Computed values

r2SCAN gives the (100) facet of tetragonal ZrSr2GeO6 [I4/m] a surface energy of 1.33 J/m2.
r2SCAN predicts that the (041) facet of orthorhombic In3Cu2Co [Cmmm] has a surface energy of 1.04 J/m2.
r2SCAN+rVV10 gives the (102) facet of tetragonal GaCo2Ta2Sb [I-42d] (treated as non-magnetic) a surface energy of 2.74 J/m2.
r2SCAN+rVV10 predicts that the (11-2) facet of monoclinic BaTeSe [Cc] (remark: may be polar) has a surface energy of 0.49 J/m2.